Calculated properties

We ran RPBE on rescaled r2SCAN geometries on O trapped at a vacancy of Nb in Nb4N3 (I4/mmm) (the lowest of the inequivalent Nb sites, O next to 5 Nb, host N displaced off the lattice sites, including the vacancy's formation, O taken from O2 gas, removed Nb referred to the pure element) (remark: not checked against measurements) and found that its E$_{sol}$ (no ZPE) is -2.03 eV and its E$_{sol}$ incl. r2SCAN ZPE is -2.00 eV.
When interstitial Cl in V2AlC (P63/mmc) (most stable site, Cl next to 3 Al and 2 V, Cl taken from HCl with release of H2) is calculated with DFT (r2SCAN) (remark: not checked against measurements), the E$_{sol}$ (no ZPE) is 4.20 eV and the ZPE-corrected solution energy is 4.22 eV.
When gold substituting for platinum in platinum dialuminide (Fm-3m) is calculated with PBEsol on r2SCAN geometries (remark: not checked against measurements), the dissolution energy of Au with elemental bulk Au and Pt as reference states is 1.17 eV.
We ran PBEsol on r2SCAN geometries on substitutional bismuth in titanium (P6$_3$/mmc) (remark: not checked against measurements) and found that its dissolution energy of Bi, referenced to bulk Bi is -0.26 eV.
When Mo_i in amorphous Hf$_2$Si$_2$O$_5$N$_2$ (q = 0, average of the lowest-energy sites of the cells) is calculated with HSE06 on r2SCAN geometries (remark: not checked against measurements; a learned potential made the glass), the formation energy with μ_Mo set to the energy of an isolated Mo atom is -2.13 eV.
When Ag_i in amorphous Al$_3$O$_3$N (q = 0, average of the lowest-energy sites of the cells) is calculated with r2SCAN+rVV10 on r2SCAN geometries (remark: not checked against measurements; a learned potential made the glass), the dissolution energy relative to bulk Ag is 2.82 eV and the formation energy with μ_Ag set to the energy of an isolated Ag atom is -0.35 eV.
When Pt_i in amorphous HfO$_2$ (charge state q = +3, electron chemical potential at midgap, average over the cells' most stable sites) is calculated with PBEsol on r2SCAN geometries (remark: not checked against measurements; a learned potential made the glass), the dissolution energy relative to bulk Pt is 4.44 eV and the formation energy with μ_Pt set to the energy of an isolated Pt atom is -1.97 eV.
We ran PBE0-D3(BJ) on r2SCAN+rVV10 geometries on one He atom in amorphous TiSi2O6 (at one cell's lowest site, centred 2.87 Å from the nearest atom of the undisturbed glass, closest contact He to O 3.11 Å) (remark: not checked against measurements; a learned potential made the glass; bonds of the glass change; counted from a lower form of the glass) and found that its gas insertion energy E$_{ins}$ (w.r.t. the free gas, negative for binding) is -0.06 eV.
We ran PBEsol on r2SCAN geometries on lithium substituting for aluminum in Ni$_2$Al$_3$ (P-3m1) (lowest-energy inequivalent site, rich limits bounded by the elemental phases or spontaneous vacancy formation, competing compounds not considered) (remark: not checked against measurements) and found that its defect formation energy of dissolved Li, Ni-rich chemical potentials, bulk Li reference is 0.35 eV and its defect formation energy of dissolved Li, Al-rich chemical potentials, bulk Li reference is 1.39 eV.
When Ni_i in amorphous Y$_2$Si$_2$O$_7$ (charge state q = +1, electron chemical potential at midgap, average over the cells' most stable sites) is calculated with DFT (r2SCAN) (remark: not checked against measurements; a learned potential made the glass), the dissolution energy relative to bulk Ni is 1.42 eV and the formation energy with μ_Ni set to the energy of an isolated Ni atom is -3.17 eV.
We ran PBEsol on r2SCAN geometries on potassium substituting for aluminum in Ru$_2$Al$_3$ (I4/mmm) (lowest-energy inequivalent site) (remark: not checked against measurements) and found that its dissolution energy of K with elemental bulk K and Al as reference states is 6.43 eV.
We ran PBEsol on r2SCAN geometries on interstitial Ga in WC (P-6m2) (remark: not checked against measurements) and found that its dissolution energy of Ga, referenced to bulk Ga is 8.04 eV.
When an interstitial lithium atom in niobium (Im-3m) is calculated with RPBE on r2SCAN geometries (remark: not checked against measurements), the dissolution energy of Li, referenced to bulk Li is 3.40 eV.
When an interstitial helium atom in titanium monosilicide (Pnma) (lowest-energy site, He coordinated by 4 Ti and 2 Si, relative to He gas) is calculated with r2SCAN+rVV10 on rescaled r2SCAN geometries (remark: not checked against measurements), the E$_{sol}$ (no ZPE) is 3.88 eV and the E$_{sol}$ incl. r2SCAN ZPE is 3.97 eV.
We ran optB86b-vdW on r2SCAN geometries on substitutional antimony in tantalum (Im-3m) (remark: not checked against measurements) and found that its dissolution energy of Sb, referenced to bulk Sb is -0.07 eV.
We ran HSE06 on r2SCAN geometries on Ga_i in amorphous HfO$_2$ (charge state q = +3, electron chemical potential at midgap, average over the cells' most stable sites) (remark: not checked against measurements; a learned potential made the glass) and found that its formation energy with μ_Ga set to the energy of an isolated Ga atom is -3.51 eV.
We ran DFT (r2SCAN) on B trapped at a vacancy of C in Ti2CN (I41/amd) (B next to 6 Ti, including the vacancy's formation, B taken from B2H6 with release of H2, removed C referred to the pure element) (remark: not checked against measurements) and found that its E$_{sol}$ (no ZPE) is 1.15 eV and its ZPE-corrected solution energy is 0.84 eV.
We ran HSE06 on r2SCAN geometries on Ru_i in amorphous TiSi$_2$O$_6$ (charge state q = +3, electron chemical potential at midgap, average over the cells' most stable sites) (remark: not checked against measurements; a learned potential made the glass) and found that its formation energy with μ_Ru set to the energy of an isolated Ru atom is -2.75 eV.
When an extra Ga atom in silicon-rich hydrogenated amorphous silicon nitride (SiN:H) with 13% H (charge +3, Fermi level at mid-gap, mean over cells' lowest sites) is calculated with PBEsol on r2SCAN geometries (remark: not checked against measurements; the glass is a bond-switching model; charge or spin leaves the guest in some cells), the dissolution energy relative to bulk Ga is 4.60 eV and the formation energy with μ_Ga set to the energy of an isolated Ga atom is 1.54 eV.
When Rh_i in amorphous SrTiO$_3$ (q = 0, average of the lowest-energy sites of the cells) is calculated with HSE06 on r2SCAN geometries (remark: not checked against measurements; a learned potential made the glass), the formation energy with μ_Rh set to the energy of an isolated Rh atom is -2.11 eV.
When Rh_i in amorphous GeSe$_2$ (charge state q = -1, electron chemical potential at midgap, average over the cells' most stable sites) is calculated with DFT (r2SCAN) (remark: not checked against measurements; a learned potential made the glass; the guest binds to a flaw of the glass in some cells), the dissolution energy relative to bulk Rh is -0.65 eV and the formation energy with μ_Rh set to the energy of an isolated Rh atom is -6.06 eV.
We ran DFT (r2SCAN) on Ni_i in amorphous GeO$_2$ (charge state q = +2, electron chemical potential at midgap, average over the cells' most stable sites) (remark: not checked against measurements; a learned potential made the glass) and found that its dissolution energy relative to bulk Ni is 0.24 eV and its formation energy with μ_Ni set to the energy of an isolated Ni atom is -4.35 eV.
When an interstitial carbon atom in titanium nitride (Fm-3m) (most stable site, C taken from diamond) is calculated with RPBE on rescaled r2SCAN geometries (remark: not checked against measurements), the E$_{sol}$ (no ZPE) is 5.29 eV.
When interstitial V in Mo2N (I41/amd) is calculated with DFT (r2SCAN) (remark: not checked against measurements; the host's order may not be its lowest; the perfect host can distort, which makes this less sure; the ideal crystal is unstable in this method), the dissolution energy of V, referenced to bulk V is 4.45 eV.